DFT results

gas-phase reaction HfCpCl3 + Si(OH)(OSiH3)3 → HfCp(OH)Cl2 + SiCl(OSiH3)3, second reactant: a molecular model of a lone silanol; surface modeled: silica by r2SCAN-D4//ωB97X-D3(BJ) (remark: not checked against measurements) => molar reaction enthalpy ΔrH at T = 298 K 40.0 kJ mol⁻¹
a-InGaZnO (In:Ga:Zn = 4:1:1), Zn atom (bonded to 4 O at 1.89 to 2.03 Å), defect-free, quenched sample 2 by r2SCAN with semicore states (remark: such values missed their lab check; a learned potential made the glass) => nuclear quadrupole coupling constant C_Q of ⁶⁷Zn -21.6 MHz
a-InGaZnO (In:Ga:Zn = 10:1:1), O atom (bonded to 3 In and 1 Ga at 1.95 to 2.22 Å), defect-free, quenched sample 3 by DFT-r2SCAN (remark: such values missed their lab check; a learned potential made the glass) => C_Q(¹⁷O) -3.06 MHz, asymmetry parameter of the nuclear quadrupole interaction 0.59
cubic Sc2O3, interstitial F atom, in the lowest form on its migration path by DFT-HSE06 (remark: not checked against measurements) => relaxation volume at charge -1, Fermi level at the top of the valence band 6.8 Å3, relaxation volume ΔV_rel of the -1 charge state, Fermi energy at the conduction band edge 5.5 Å3
CH3C(C)C(CH)CH3* dissociation to CH3C(C)C(C)CH3* + H* at the (0001) surface of ruthenium by optB88-vdW//rev-vdW-DF2 (remark: the same calculation in rev-vdW-DF2 missed its lab check) => activation energy from the adsorbed reactant 0.33 eV
amorphous InGaZnO4, In atom (bonded to 5 O at 2.11 to 2.28 Å), defect-free, quenched sample 8 by HSE06 on r2SCAN geometries (remark: such values missed their lab check, which had only other elements; a learned potential made the glass) => quadrupole coupling constant C_Q of ¹¹⁵In 248 MHz
h-BN (P63/mmc), Cu on B's site by r2SCAN+rVV10 (remark: the spin is unsure) => unpaired-spin count for q = +1 3, unpaired-spin count for q = 0 2, unpaired-spin count for q = -1 1, unpaired-spin count for q = -2 0.0, on-site magnetic moment of Cu in the +1 charge state, integrated over the PAW sphere 0.74 μB, on-site magnetic moment of Cu in the 0 charge state, integrated over the PAW sphere 0.69 μB
ZrO2:(Y,Nb) in the polar Pca2₁ phase, on 12.5% and 12.5% of cation sites respectively, stress-free, one quasi-random Zr24Y4Nb4O64 cell by HSE06 on r2SCAN+rVV10 geometries (remark: not checked against measurements) => calculated Eg (counting any defect levels) 4.59 eV
hydroxylated monoclinic HfO2 (-111) facet with 2.3 terminal OH and 2.3 μ-OH groups per nm², C atom (in C3H9Si; bonded to 3 H and Si; one of 3 alike) of the adsorbed product of the step O-H* + SiMe3(NMe2) → O-SiMe3* + HNMe2, coverage 0.76 per nm² by HSE06 ΔSCF on r2SCAN+rVV10 geometries (remark: its lab check passed, but had no case like this; the product may have lower forms) => binding energy Eb of the carbon 1s level with respect to the vacuum level of the surface without adsorbates (calibrated to one measured line) 289.34 eV
a-InGaZnO (In:Ga:Zn = 2:1:1), O atom (bonded to 3 In; 1.88 Å from the defect) at interstitial H (charge -1; as a hydroxyl; nearest metals In at 2.5 Å, Zn at 2.6 Å, Ga at 2.6 Å, In at 2.6 Å and In at 3.0 Å) by DFT-r2SCAN (remark: not checked against measurements; a learned potential made the glass; it may ionize in a larger cell; metals trap two of the electrons, and in HSE06 such forms are almost never as stable as charge +1; includes a lasting rearrangement of the glass; without the cell's charged background, about 0.2 eV higher per unit of positive charge; with the core hole its sign may differ) => O 1s BE shift (initial state only) vs. mean O BE of the defect-free film 0.20 eV, initial-state O 1s core-level binding energy shift relative to the same atom in the defect-free structure -0.17 eV
cubic Mo (Im-3m, #229), r2SCAN structure by DFT-HSE06 => ⟨vF⟩ 10.7 ×10⁵ m/s
aqueous conversion of [Sr(C2H6O7P2)(H2O)5] (square antiprismatic, singlet, ligand bound by 1 alcohol OH and 2 phosphoryl O, protonated at coordinated alcohol O and phosphoryl O ×2) to [Sr(C2H6O7P2)(H2O)6] (dodecahedral, singlet, ligand bound by 1 alcohol OH and 1 phosphoryl O, protonated at coordinated alcohol O and phosphoryl O ×2), balanced by liquid water; ligand, in any protonation state: 1-hydroxyethane-1,1-diphosphonate by PBE0-D3(BJ)/SMD//B3LYP-D4 with no outer waters (remark: not checked against measurements) => standard free energy change ΔG° at 25 °C 12.7 kJ mol⁻¹
gas-phase reaction BiH2(OiPr) → BiH2(OH) + propene by ωB97M(2)//PBE0-D3(BJ) (remark: not checked against measurements) => one-step enthalpy of the transition state relative to the reactants at 298 K 249.8 kJ mol⁻¹
TS1 for cleavage of the Si–N bond of Si(NHSiH3)2F–NHSiH3 (silicon nitride cluster model) by aqueous NH3, 3 further explicit waters, etchant at 1 mol/L, associative path; at this point: Si-O forms and H transfer by ωB97M-V/SMD//B3LYP-D4 => Wiberg bond index (WBI) for the Si-N bond to the departing group 0.76, central Si atomic charge (IAO) 1.79 e, intrinsic atomic orbital (IAO) charge of the departing nitrogen -1.16 e, Wiberg bond order of the Si–O bond being formed 0.21
3C-SiC (F-43m), vacancy on C's site, charge +2, no free-carrier scattering, 1e20 defects/cm³ by PBEsol (partly with r2SCAN force constants) + T-matrix and Boltzmann transport (remark: the same calculation in r2SCAN missed its lab check on dopants that give free carriers; the defect's scattering is probably a little low; may not be converged in the phonon mesh; from a small supercell, whose images affect the defect strongly; a lower structure may have been missed; this charge state may not be the stable one) => reduction in lattice thermal conductivity at 300 K 57 %, 300 K thermal resistivity rise due to defects 2.7 m K/kW
SiF3(ads) on hex. MoSi2(10-11) (Si-term.) by r2SCAN+rVV10//rev-vdW-DF2 (remark: the same calculation in rev-vdW-DF2 missed its lab check) => E_f [HF(g)/SiH4(g)/H2(g) reference] -4.74 eV
wurtzite Al0.67Sc0.33N with Ca on 4.17% of the cation sites and O on 4.17% of the anion sites, stress-free, one quasi-random Al30Sc16Ca2N46O2 cell, uniform polarization reversal through the layered hexagonal structure by DFT-PBEsol (remark: the same calculation in r2SCAN+rVV10 missed its lab check; real films switch at far lower fields) => ideal coercive field from the steepest point of the switching energy profile, forward 8.5 MV/cm, intrinsic coercive field from max. dE/dP along the path, backward switching 9.4 MV/cm
SiOCH, modeled as methylated amorphous SiO2 with 2.8 Si-CH3 and 1.4 OH per nm², butylamine adsorbed, 1.45 nm² cell by transition-state theory on ωB97M-V//r2SCAN+rVV10 (remark: not checked against measurements; one patch of a glass that a learned potential made; the slab may have a lower form) => activation energy for molecular desorption from the Arrhenius equation at 250 °C 0.94 eV, log10 k_des (k_des in s⁻¹) for desorption of the intact molecule at 150 °C 6.7, log10 k_des (k_des in s⁻¹) for desorption of the intact molecule at 250 °C 8.9, log10 k_des (k_des in s⁻¹) for desorption of the intact molecule at 350 °C 10.3, log10 k_des (k_des in s⁻¹) for desorption of the intact molecule at 450 °C 11.4
S_Ga defect in a free-standing GaS monolayer by DFT-HSE06 (remark: such sites, shapes and spins missed their lab check) => N_↑ − N_↓ (q = +1) 0.0 μB, N_↑ − N_↓ (q = 0) 1 μB, N_↑ − N_↓ (q = -1) 0.0 μB, N_↑ − N_↓ (q = -2) 1 μB
w-Al0.67Sc0.33N with 2.08% of the anion sites occupied by C and 2.08% by O, stress-free, one quasi-random Al32Sc16CN46O cell by DFT-PBEsol (remark: not checked against measurements) => a-axis lattice parameter 3.275 angstrom, c-axis lattice parameter 4.958 angstrom
P substituting for Al at the Σ3 (112)[1-10] symmetric tilt grain boundary in L12 Al3Sc, substituting on the most open Al site, one solute atom per 1.64 nm² by DFT-r2SCAN (remark: not checked against measurements) => energy change on moving the solute from a substitutional site in bulk Al3Sc to the segregation site -0.46 eV
amorphous In-Ga-Zn oxide (In:Ga:Zn = 5:1:6), O atom (bonded to 1 In, 1 Ga and 2 Zn; 2.49 Å from the defect) at interstitial H (charge -1; as H on metal; nearest metals Zn at 1.7 Å, Zn at 1.8 Å, In at 2.6 Å, In at 2.9 Å and Ga at 3.0 Å) by HSE06 on r2SCAN geometries (remark: such values missed their lab check; a learned potential made the glass; usually not the lowest form at this charge) => C_Q(¹⁷O) -2.72 MHz
hydroxylated bixbyite Y2O3(111) with 3.1 bridging OH/nm², reaction O-H* + HfCl4 → O-HfCl3* + HCl (first ligand exchange), 1.94 nm² cell by ωB97M-V//r2SCAN+rVV10 (remark: not checked against measurements; other bonds change too) => energy of the separated products relative to the separated reactants -1.78 eV, energy of the adsorbed products relative to the separated reactants, before desorption -2.20 eV, product desorption energy 0.42 eV
β-Si3N4(0001) with 6.0 OH and 6.0 NH per nm², reaction O-H* + HfCp(NMe2)3 → O-Hf(C5H5)(NMe2)2* + HNMe2 (HfCp(NMe2)3 = (cyclopentadienyl)tris(dimethylamido)hafnium), 1.50 nm² cell, gas at 10 Pa by transition-state theory on rev-vdW-DF2//r2SCAN+rVV10 (remark: this method missed its lab check on sticking probabilities; an upper limit; no saddle was found; the slab has a lower form) => log10 of the site-normalized net reaction rate in s⁻¹ at 150 °C, with competing channels neglected 4.1, log10 of the site-normalized net reaction rate in s⁻¹ at 250 °C, with competing channels neglected 4.1, log10 of the site-normalized net reaction rate in s⁻¹ at 350 °C, with competing channels neglected 3.9, log10 of the site-normalized net reaction rate in s⁻¹ at 450 °C, with competing channels neglected 3.2